First-principles data

We ran ωB97M-V//ωB97X-D3(BJ) on gaseous Al(OAc) (name: (acetato)aluminium) and found that its ground-state spin multiplicity is 1.
When gaseous IrCp(thf)⁻ (in loosely held pieces, anion of: (cyclopentadienyl)(tetrahydrofuran)iridium) is calculated with ωB97M-V//ωB97X-D3(BJ) (remark: a ground state's spin is unsure), the ground-state spin multiplicity is 4.
We ran ωB97M-V//ωB97X-D3(BJ) on gaseous FeCp(NH2) (name: amido(cyclopentadienyl)iron) and found that its ground-state spin multiplicity is 5.
We ran ωB97M-V//PBE0-D3(BJ) on gaseous CBr and found that its ground-state spin multiplicity is 2.
We ran ωB97M-V//PBE0-D3(BJ) on gaseous TaEt and found that its ground-state spin multiplicity is 3.
We ran ωB97M-V//ωB97X-D3(BJ) on gaseous GaMe(NMe2)⁻ (anion of: (dimethylamido)(methyl)gallium) and found that its ground-state spin multiplicity is 1.
We ran ωB97M-V//ωB97X-D3(BJ) on gaseous SeOCl⁻ (anion of: chlorooxoselenium) (remark: a ground state's spin is unsure) and found that its ground-state spin multiplicity is 3.
We ran ωB97M-V//ωB97X-D3(BJ) on gaseous Ni(iPr-amd)⁺ (cation of: (N,N'-diisopropylacetamidinato)nickel) and found that its ground-state spin multiplicity is 3.
We ran ωB97M-V//ωB97X-D3(BJ) on gaseous P(O)H (name: hydridooxophosphorus) and found that its ground-state spin multiplicity is 1.
We ran ωB97M-V//PBE0-D3(BJ) on gaseous Rh(thd)(CO)2 (thd: 2,2,6,6-tetramethyl-3,5-heptanedionato) and found that its ground-state spin multiplicity is 1.
We ran ωB97M-V//ωB97X-D3(BJ) on gaseous As(OMe) (name: methoxoarsenic) and found that its ground-state spin multiplicity is 3.
We ran ωB97M-V//ωB97X-D3(BJ) on gaseous MoCp(OMe) (name: (cyclopentadienyl)(methoxo)molybdenum) and found that its ground-state spin multiplicity is 3.
When gaseous RuI is calculated with ωB97M-V//PBE0-D3(BJ) (remark: spin-orbit coupling is treated only roughly), the ground-state spin multiplicity is 4.
When gaseous Mo(acac)2(OH)2 (acac: acetylacetonate) is calculated with ωB97M-V//ωB97X-V, the ground-state spin multiplicity is 3.
When gaseous TiCp2Me⁺ (cation of: bis(cyclopentadienyl)(methyl)titanium) is calculated with ωB97M-V//ωB97X-D3(BJ), the ground-state spin multiplicity is 1.
When gaseous RhMe(CO)⁺ (cation of: carbonyl(methyl)rhodium) is calculated with ωB97M-V//ωB97X-D3(BJ), the ground-state spin multiplicity is 2.